Computed values

With rev-vdW-DF2, we obtain for Ag in place of one Si atom 2.3 Å below the Mo/Si-terminated tetragonal MoSi2(110) surface a signed vertical distance of Ag above the clean slab's top atoms of -2.17 angstrom, an Ag off-centering distance of 0.10 angstrom, a shortest Ag–Si distance of 2.56 angstrom, a shortest Ag–Mo distance of 2.72 angstrom, an atoms-in-molecules (AIM) charge of silver of -0.43 e and a largest shift in a host atom's position of 0.27 angstrom.